DFT results

We ran DFT (PBEsol) on Ag substituting for Pb in a sheet of PbSb2Te4 (1 in 4) and found that its work function is 4.94 eV.
We ran MACE-MPA-0 (machine-learned potential) on Ga₂Pd₃Pt₃ (Fmmm, orthorhombic) (remark: doubtful: the cell and its end members may not have kept one structure) and found that its energy of mixing from Pt3Ga and Pd3Ga in the Pm-3m structure is -11.32 meV/atom.
When the (11-20) surface of ordered Mg₀.₂Zn₀.₈Te (R3m, rhombohedral) (6.5 Å thick film) is calculated with PET-OMat-S (machine-learned potential), the surface energy is 0.26 J/m2.
We ran DFT-LDA on CdMg₃O₆Zn₂ (P3m1, trigonal) (remark: doubtful) and found that its static dielectric constant is 7.7.
When Al₈Co₃ (C2/m, monoclinic) is calculated with SevenNet-0 (machine-learned potential), the formation energy is -0.33 eV/atom.
We ran DFT (PBEsol) on C₃HfTa₂ (P-3m1, trigonal) and found that its density of states within about 0.2 eV of the Fermi level is 0.272 states/eV per atom.
When a neutral P vacancy in SnPN3 (Amm2) (30-atom cell) is calculated with r2SCAN0, the calculated gap between filled and empty levels is 2.379 eV, the net spin moment of the cell is 5 μB and the largest spin moment on one atom is 1.123 μB.
When bulk Al2Mo (phase not stated) is measured, the band gap is 0 eV (metallic, no gap). When the (010) surface of Al₂Mo (Cmmm, orthorhombic) (6.1 Å thick film) is calculated with PW91, the calculated band gap is 0.00 eV.
When Ga₂S₂SeTeTl₂ (Pma2, orthorhombic) is calculated with PET-OMAD-S (machine-learned potential), the highest zone-centre vibration of the computed cell is 338.2 cm⁻¹.
When the (010) surface of Al₃CoTaTi (Amm2, orthorhombic) (3.8 Å thick film) is calculated with DFT (PBEsol), the surface energy is 1.85 J/m2.
When N substituting for C (site 3 of 3) in 6H-SiC (P63mc) (1 in 24) is calculated with MACE-MPA-0 (machine-learned potential), the substitution energy is -0.96 eV.
When AlInMg₅ (C2/m, monoclinic) is calculated with DFT (PBE), the density of states within about 0.4 eV of the Fermi level is 0.376 states/eV per atom and the energy of mixing from Mg5In2 and Mg5Al2 in the C2/m structure is -2.688 meV/atom.
When Ge substituting for C (next to 6 Ta) in Al₂C₂Ta₃Ti (P3m1, trigonal) (site fraction 1/8) is calculated with DFT (PBEsol), the density of states within about 0.4 eV of the Fermi level is 0.375 states/eV per atom.
When a slab model of the (110) surface of AuLuSn (thickness of about 7 Å, with substitution of the outermost Au by Li) is calculated with DFT-LDA, the calculated band gap is 0.00 eV.
We ran DFT (r2SCAN) on Au₃CoTh₂ (P-6m2, hexagonal) and found that its density of states within about 0.4 eV of the Fermi level is 0.845 states/eV per atom, its spin polarisation near the Fermi level is -25.94 % and its largest spin moment on one atom is 1.820 μB.
Measurements on Ta (Im-3m) find a mean surface energy of 2.5 J/m² (solid at melting point). We ran PET-MAD-S 1.6 (machine-learned potential) on the (110) surface of Ta (Im-3m, cubic) (11.6 Å thick film) and found that its surface energy is 2.51 J/m2.